DFT results

With transition-state theory on rev-vdW-DF2//r²SCAN+rVV10, we obtain for the reaction HfCp(NMe2)3 → Hf(C5H5)(NMe2)2* + NMe2* (HfCp(NMe2)3 = (cyclopentadienyl)tris(dimethylamido)hafnium) at a full inhibitor layer of butanoic acid (bound by nPrCOOH → C4H7O2* + ½ H2; 6.3 per nm²), less one molecule per cell, on clean Ru(0001) surface (at a gas pressure of 10 Pa, in a 1.57 nm² simulation cell) (remark: not checked against measurements; from a constrained structure, not a true saddle; with estimated vibrations) a log10[k(250 °C)/s⁻¹] for the adsorbed precursor state reacting of -50.2. With transition-state theory on optB88-vdW//r²SCAN+rVV10, we obtain for the reaction Ru(chd)(CO)3 → C9H7O3Ru* + H* (by C-H scission, on the surface's metal atoms; Ru(chd)(CO)3 = tricarbonyl(1,3-cyclohexadiene)ruthenium) at a full inhibitor layer of butanethiol (bound by BuSH → C4H9S* + ½ H2; 5.6 per nm²), less one molecule per cell, on bare (100) face of TiN (at a gas pressure of 10 Pa, in a 1.78 nm² simulation cell) (remark: not checked against measurements; from a constrained structure, not a true saddle; the reference layer relaxed to a lower form; with estimated vibrations) a log10[k(250 °C)/s⁻¹] for the adsorbed precursor state reacting of -17.5. Calculations on the reaction O-H* + Mo(cht)(CO)3 → O-Mo(CO)3(cht·H)* (Mo(cht)(CO)3 = tricarbonyl(cycloheptatriene)molybdenum) at a full inhibitor layer of butylphosphonic acid (bound by BuPO3H2 + OH* → PC4H10O3* + H2O; 3.4 per nm²) on amorphous SiO2 with 4.1 OH per 100 Å² of surface (at a gas pressure of 10 Pa, in a 1.45 nm² simulation cell) with transition-state theory on HSE06-D3(BJ)//r²SCAN+rVV10 (remark: not checked against measurements; an unconfirmed saddle; one patch of a glass that a learned potential made; the slab has a lower form; with estimated vibrations) yield a log10[k(250 °C)/s⁻¹] for the adsorbed precursor state reacting of -14.9. Calculations on the reaction O-H* + HfCl4 → O-HfCl3* + HCl at a full inhibitor layer of ethanol (bound by EtOH + OH* → C2H5O* + H2O; 5.4 per nm²) on amorphous Al2O3 with 7.2 OH per nm² (1.11 nm² cell, gas at 10 Pa) with transition-state theory on ωB97M-V//r²SCAN+rVV10 (remark: not checked against measurements; one patch of a glass that a learned potential made; the slab has a lower form; with estimated vibrations) yield a log10[k(250 °C)/s⁻¹] for the adsorbed precursor state reacting of 4.1.